DFT results

Ta2Nb3 (space group I4/mmm), slab: large
functional: RPBE
energy of hydrogen adsorption with the revised Perdew–Burke–Ernzerhof (RPBE) functional: -0.858 eV
adsorption energy of CO calculated with the RPBE functional: -2.22 eV
E_ads(H) − E_ads(CO) (RPBE): 1.37 eV

nickel vanadium sulfide (NiV2S4) (space group P-3m1)
functional: r2SCAN+U+rVV10
bulk modulus K: 43 GPa

rubidium scandium selenide (RbSc3Se4) (space group P63/mmc)
functional: r2SCAN+rVV10
modulus of rigidity: 34 GPa
modulus of elasticity: 86 GPa

Fe-Al compound Fe7Al (space group I4/mmm)
functional: r2SCAN
formation energy from the elements: -0.10 eV/atom

ruthenium zinc phosphide (Ru4ZnP2) (space group Pnma)
functional: RPBE
remark: on (100)
areal double-layer capacitance Cdl from DFT-RPBE: 13.9 μF/cm²
PZC (RPBE): -0.26 V

Ag16Cu8RuP7Se32 (space group P1)
functional: r2SCAN
modulus of rigidity: 13 GPa
modulus of elasticity: 36 GPa

eta2-CuAl, (51-1) facet
functional: PBEsol
WF: 4.65 eV

monoclinic Cu2GeS3, (001) facet
functional: r2SCAN
remark: may be polar
surface formation energy: 0.40 J m⁻²

Ag8Ga8TeSe7S8 (space group P1), (-111) facet
functional: r2SCAN
surface formation energy: 0.38 J m⁻²

gallium tantalum oxide (GaTaO4) (space group C2/m)
functional: HSE06
volume: 12.4 Å^3/atom

SmTiO3Cl (space group C2/m)
functional: HSE06
remark: 4f levels left out
calculated minimum direct band gap: 5.00 eV
calculated fundamental gap including spin–orbit effects: 4.97 eV

copper cadmium aluminum sulfide (CuCd2AlS4) (space group I-42m), (110) facet
functional: r2SCAN
surface formation energy: 0.54 J m⁻²

strontium arsenide (SrAs2) (space group P21/m)
functional: r2SCAN+rVV10
volume: 25.5 Å^3/atom

MgSnAsP (space group I212121)
functional: DD-r2SCANH with spin-orbit coupling
DD-r2SCANH minimum direct gap minus fundamental gap: 0.00 eV

hafnium niobium boride (HfNb2B4) (space group Immm), (112) facet
functional: r2SCAN
WF: 4.15 eV

Hf4BN2 (space group Cmcm), (023) facet
functional: PBEsol
surface formation energy: 2.25 J m⁻²

L12 ScAl3 (space group Pm-3m), (111) surface
functional: r2SCAN+rVV10
surface formation energy: 1.51 J m⁻²

Ni-Ir compound Ni5Ir4 (space group I4/mmm)
functional: r2SCAN
bulk modulus K: 262 GPa

diamond-cubic Ge (space group Fd-3m), (111) surface
functional: LDA
WF: 4.85 eV
observed: work function 4.8 eV (single crystal, (111) face, photoelectric)

praseodymium nickel germanide (PrNiGe) (space group Pnma), (101) facet
functional: RPBE
energy of hydrogen adsorption with the revised Perdew–Burke–Ernzerhof (RPBE) functional: -0.59 eV
adsorption energy of CO calculated with the RPBE functional: -1.705 eV
E_ads(H) − E_ads(CO) (RPBE): 1.12 eV

cubic BAs (space group F-43m)
functional: r2SCAN+rVV10
theoretical density: 5.23 g/cc
energy relative to the most stable decomposition products: 10 meV per atom
E_coh: 4.78 eV/atom
observed: density 5.22 g/cm³ (zincblende, 300 K)

hafnium tin antimonide (Hf2SnSb3) (space group P-4m2)
functional: r2SCAN+rVV10
theoretical density: 9.89 g/cc
energy relative to the most stable decomposition products: 24 meV per atom
E_coh: 4.65 eV/atom
DOS at the Fermi level: 0.30 per eV per atom

La-Ir-Cu compound La2IrCu3 (space group Pmmn)
functional: r2SCAN
magnetic moment per atom: 0.00 μB/atom

scandium zirconium telluride (ScZr4Te8) (space group R-3m)
functional: r2SCAN
volume: 29.9 Å^3/atom